Simulation summary

Within GGA-PBE, the (110) surface of AlB4Ir4Zn (No. 12) (11.3 Å thick film) (remark: doubtful: it includes the strain energy of another functional's geometry) is found to have a surface energy γ of 2.30 J/m². The (001) surface of monoclinic disilver carbonate (14.8 Å thick film) was studied in SevenNet-0 (machine-learned potential), where its surface energy γ equals 0.28 J/m². The (010) surface of Ti3CrN4 (C2/m) (4.4 Å film) was studied in r²SCAN (remark: doubtful: it includes the strain energy of another functional's geometry), where its surface energy γ equals 3.03 J/m². The (11-20) surface of ordered AgCl0.5Br0.5 (No. 166) (3.9 Å thick film) was studied in GGA-PBEsol, where its surface energy γ equals 0.26 J/m². The (11-20) surface of As3In5N2 (No. 160) (5.9 Å thick film) was studied in PET-OMAD-S (machine-learned potential), where its surface energy γ equals 0.48 J/m². The (100) surface of lithium metagallate (No. 33) (8.1 Å thick film) was studied in DFT-LDA (remark: doubtful: it includes the strain energy of another functional's geometry), where its surface energy γ equals 1.60 J/m². Within PET-OMat-S (machine-learned potential), the (11-20) surface of CSi3 (No. 160) (9.9 Å thick film) is found to have a surface energy γ of 0.79 J/m². The (010) surface of Pd3Rb2Se4 (No. 70) (11.1 Å thick film) was studied in GGA-PBEsol, where its surface energy γ equals 0.77 J/m². Within GGA-PBE, the (11-20) surface of ordered Cd0.5Zn0.5Te (No. 156) (9.0 Å thick film) is found to have a surface energy γ of 0.16 J/m². Within WC, the (0001) surface of IrRu2 (No. 164) (6.6 Å thick film) (remark: doubtful: it includes the strain energy of another functional's geometry) is found to have a surface energy γ of 2.98 J/m². The (001) surface of MnP-type cobalt monoarsenide (11.7 Å thick film) was studied in MACE-MPA-0 (machine-learned potential), where its surface energy γ equals 1.11 J/m². The (100) surface of lithium metagermanate (No. 36) (14.4 Å thick film) was studied in SevenNet-l3i5 (machine-learned potential), where its surface energy γ equals 0.56 J/m². Within PET-OMat-S (machine-learned potential), the (11-20) surface of AlAs5B4 (No. 160) (5.3 Å thick film) is found to have a surface energy γ of 1.00 J/m². Within GGA-PBE, the (11-20) surface of GaMgO4Sc (No. 160) (4.9 Å thick film) (remark: doubtful: it includes the strain energy of another functional's geometry) is found to have a surface energy γ of 1.28 J/m². The (11-20) surface of cobalt disilicide (No. 164) (7.0 Å thick film) was studied in DFT-LDA (remark: doubtful: it includes the strain energy of another functional's geometry), where its surface energy γ equals 1.70 J/m². Within GGA-PBE, the (100) surface of trirutile magnesium antimonate (9.5 Å thick film) is found to have a surface energy γ of 1.07 J/m². Within PET-OMAD-S (machine-learned potential), the (100) surface of AsIn3PSb (No. 44) (8.6 Å thick film) is found to have a surface energy γ of 0.50 J/m². Within GGA-PBEsol, the (100) surface of GaInTe5 (No. 82) (15.9 Å thick film) is found to have a surface energy γ of 0.24 J/m². The (100) surface of W2MoSi6 (C2/m) (15.6 Å film) was studied in MACE-MPA-0 (machine-learned potential), where its surface energy γ equals 2.22 J/m². Within PET-MAD-S 1.6 (machine-learned potential), the (111) surface of Cs2SnCl6 (Fm-3m) (5.8 Å film) is found to have a surface energy γ of 0.09 J/m². The (11-20) surface of cobalt monoaluminide (No. 187) (5.4 Å thick film) was studied in MACE-MPA-0 (machine-learned potential), where its surface energy γ equals 1.85 J/m². Within r²SCAN, the (001) surface of Mo2W (No. 63) (6.7 Å thick film) (remark: doubtful: it includes the strain energy of another functional's geometry) is found to have a surface energy γ of 3.27 J/m². Within r²SCAN, the (100) surface of rutile tin(IV) oxide (4.8 Å thick film) (remark: doubtful: it includes the strain energy of another functional's geometry) is found to have a surface energy γ of 1.47 J/m². The (010) surface of Ta3Ti (No. 65) (9.3 Å thick film) was studied in GGA-PBE, where its surface energy γ equals 2.21 J/m². The (11-20) surface of O3-type sodium cobalt oxide (7.2 Å thick film) was studied in r2SCAN+rVV10, where its surface energy γ equals 2.30 J/m². Within GGA-PBE, the (010) surface of SiV (No. 38) (9.0 Å thick film) is found to have a surface energy γ of 2.09 J/m². The (110) surface of TiVC2 (P4/mmm) (12.6 Å film) was studied in GGA-PBE (remark: doubtful: it includes the strain energy of another functional's geometry), where its surface energy γ equals 1.21 J/m². The (100) surface of MgSb2 (No. 11) (9.1 Å thick film) was studied in GGA-PBE (remark: doubtful: it includes the strain energy of another functional's geometry), where its surface energy γ equals 0.39 J/m². The (010) surface of GaAl2Sb3 (Imm2) (13.2 Å film) was studied in GGA-PBE, where its surface energy γ equals 0.56 J/m². Within GGA-PBEsol, the (11-20) surface of LiCaGaAs2 (P3m1) (6.2 Å film) is found to have a surface energy γ of 0.70 J/m². Within optB88-vdW, the (111) surface of Cs2HfCl6 (Fm-3m) (11.9 Å film) (remark: doubtful: it includes the strain energy of another functional's geometry) is found to have a surface energy γ of 0.19 J/m². Within PET-OMat-S (machine-learned potential), the (110) surface of L10 NiPt (No. 123) (7.7 Å thick film) is found to have a surface energy γ of 2.13 J/m².